Simulation summary

hexagonal gallium nitride, K_Ga, net spin 2 μB at charge 0 and 1 μB at charge -1; HISS (remark: the spin is unsure; such values missed their lab check); relaxation energy (charge 0, from the geometry of charge -1): 0.74 eV; Huang Rhys factor (charge 0, from the geometry of charge -1): 20; effective phonon energy (charge 0, along the 0/-1 configuration coordinate): 32 meV; relaxation energy (charge -1, from the geometry of charge 0): 0.77 eV; Huang Rhys factor (charge -1, from the geometry of charge 0): 20; effective phonon energy (charge -1, along the 0/-1 configuration coordinate): 35 meV
monoclinic hafnium oxide in P21/c, N_O–H_i, on the O site with 3 Hf neighbours at a mean 2.08 Å, net spin 1 μB at charge +3 and 0 μB at charge +2, in a metastable form at charge +2; hybrid DFT (HSE06) (remark: one charge is never the lowest (negative U); it has rearranged away from the named sites; the pair isn't bound at some charges; such values missed their lab check); relaxation energy (charge +3, from the geometry of charge +2): 1.72 eV; Huang Rhys factor (charge +3, from the geometry of charge +2): 67; effective phonon energy (charge +3, along the +3/+2 configuration coordinate): 23 meV; relaxation energy (charge +2, from the geometry of charge +3): 1.32 eV; Huang Rhys factor (charge +2, from the geometry of charge +3): 47; effective phonon energy (charge +2, along the +3/+2 configuration coordinate): 24 meV
4H-silicon carbide, Ca_Si, on the quasi-cubic site of Si, net spin 1 μB at charge +1 and 2 μB at charge 0; DD-r2SCAN (remark: the spin is unsure; may be a broken-symmetry spin state; such values missed their lab check); relaxation energy (charge +1, from the geometry of charge 0): 0.42 eV; Huang Rhys factor (charge +1, from the geometry of charge 0): 7.7; effective phonon energy (charge +1, along the +1/0 configuration coordinate): 47 meV; relaxation energy (charge 0, from the geometry of charge +1): 0.32 eV; Huang Rhys factor (charge 0, from the geometry of charge +1): 5.9; effective phonon energy (charge 0, along the +1/0 configuration coordinate): 46 meV
diamond-cubic germanium, V_Ge–F_i, net spin 2 μB at charge -1 and 1 μB at charge -2; hybrid DFT (HSE06) (remark: the spin is unsure; such values missed their lab check); relaxation energy (charge -2, from the geometry of charge -1): 0.14 eV
monoclinic ZrO2 in P21/c, interstitial H, net spin 0 μB at charge +1 and 1 μB at charge 0; HISS (remark: one charge is never the lowest (negative U); from an extrapolated curve; such values missed their lab check); relaxation energy (charge 0, from the geometry of charge +1): 0.83 eV; Huang Rhys factor (charge 0, from the geometry of charge +1): 16
InGaZnO4 in P2/m, Al on Zn's site next to a vacancy of O, with its cations ordered, on the O site with 3 In + 1 Zn neighbours at a mean 2.12 Å, net spin 0 μB at charge +3 and 1 μB at charge +2; DD-r2SCAN (remark: one charge is never the lowest (negative U); the pair isn't bound at some charges; from an extrapolated curve; such values missed their lab check); relaxation energy (charge +2, from the geometry of charge +3): 0.83 eV; Huang Rhys factor (charge +2, from the geometry of charge +3): 30
w-aluminum nitride, H_i, net spin 1 μB at charge 0 and 0 μB at charge -1; DFT (r2SCAN) (remark: one charge is never the lowest (negative U); such values missed their lab check); relaxation energy (charge 0, from the geometry of charge -1): 1.07 eV; Huang Rhys factor (charge 0, from the geometry of charge -1): 17; effective phonon energy (charge 0, along the 0/-1 configuration coordinate): 58 meV; relaxation energy (charge -1, from the geometry of charge 0): 1.32 eV; Huang Rhys factor (charge -1, from the geometry of charge 0): 18; effective phonon energy (charge -1, along the 0/-1 configuration coordinate): 68 meV
sapphire (alumina), S_O, net spin 0 μB at charge +2 and 1 μB at charge +1; HISS (remark: one charge is never the lowest (negative U); a lower electronic state was found; such values missed their lab check); relaxation energy (charge +2, from the geometry of charge +1): 2.83 eV; relaxation energy (charge +1, from the geometry of charge +2): 3.72 eV
diamond cubic silicon, Au_Si–In_Si, net spin 1 μB at charge +1 and 2 μB at charge 0; HISS (remark: the spin is unsure; such values missed their lab check); relaxation energy (charge +1, from the geometry of charge 0): 0.09 eV; Huang Rhys factor (charge +1, from the geometry of charge 0): 6.2; effective phonon energy (charge +1, along the +1/0 configuration coordinate): 15 meV; relaxation energy (charge 0, from the geometry of charge +1): 0.11 eV; Huang Rhys factor (charge 0, from the geometry of charge +1): 7.0; effective phonon energy (charge 0, along the +1/0 configuration coordinate): 15 meV
cubic diamond (carbon), Fe_C, net spin 1 μB at charge +1 and 0 μB at charge 0; DFT (r2SCAN) (remark: one charge would lose its carrier to a band; such values missed their lab check); relaxation energy (charge +1, from the geometry of charge 0): 0.06 eV; Huang Rhys factor (charge +1, from the geometry of charge 0): 0.56; effective phonon energy (charge +1, along the +1/0 configuration coordinate): 115 meV; relaxation energy (charge 0, from the geometry of charge +1): 0.07 eV; Huang Rhys factor (charge 0, from the geometry of charge +1): 0.56; effective phonon energy (charge 0, along the +1/0 configuration coordinate): 119 meV
β-Ga2O3 in C2/m, C on O's site, on the O site with 3 Ga neighbours at a mean 1.91 Å, net spin 0 μB at charge +4 and 1 μB at charge +3, in a metastable form at charge +4; HISS (remark: it has rearranged away from the named sites; one charge is never the lowest (negative U); an unsure charge correction; such values missed their lab check); relaxation energy (charge +4, from the geometry of charge +3): 1.71 eV; Huang Rhys factor (charge +4, from the geometry of charge +3): 45; effective phonon energy (charge +4, along the +4/+3 configuration coordinate): 34 meV; relaxation energy (charge +3, from the geometry of charge +4): 1.63 eV; Huang Rhys factor (charge +3, from the geometry of charge +4): 39; effective phonon energy (charge +3, along the +4/+3 configuration coordinate): 37 meV
hexagonal La2O3 in P-3m1, interstitial H, net spin 0 μB at charge +1 and 1 μB at charge 0; hybrid DFT (HSE06) (remark: one charge is never the lowest (negative U); from an extrapolated curve; such values missed their lab check); relaxation energy (charge 0, from the geometry of charge +1): 0.76 eV; Huang Rhys factor (charge 0, from the geometry of charge +1): 23
beta-Si3N4 in P63/m, Hf on Si's site, net spin 1 μB at charge -1 and 0 μB at charge -2; HISS (remark: such values missed their lab check); relaxation energy (charge -1, from the geometry of charge -2): 1.73 eV; Huang Rhys factor (charge -1, from the geometry of charge -2): 34; effective phonon energy (charge -1, along the -1/-2 configuration coordinate): 48 meV; relaxation energy (charge -2, from the geometry of charge -1): 1.33 eV; Huang Rhys factor (charge -2, from the geometry of charge -1): 23; effective phonon energy (charge -2, along the -1/-2 configuration coordinate): 53 meV
zinc-blende indium phosphide in F-43m, Fe_In, net spin 5 μB at charge 0 and 4 μB at charge -1; DFT (r2SCAN) (remark: this level is far from its measurements; such values missed their lab check); relaxation energy (charge 0, from the geometry of charge -1): 0.09 eV; Huang Rhys factor (charge 0, from the geometry of charge -1): 4.0; effective phonon energy (charge 0, along the 0/-1 configuration coordinate): 18 meV; relaxation energy (charge -1, from the geometry of charge 0): 0.09 eV; Huang Rhys factor (charge -1, from the geometry of charge 0): 4.1; effective phonon energy (charge -1, along the 0/-1 configuration coordinate): 19 meV
wurtzite ZnO in P63mc, Rh on Zn's site, net spin 2 μB at charge +1 and 3 μB at charge 0; DD-r2SCAN (remark: a lower electronic state was found; such values missed their lab check); relaxation energy (charge +1, from the geometry of charge 0): 1.26 eV; relaxation energy (charge 0, from the geometry of charge +1): 2.23 eV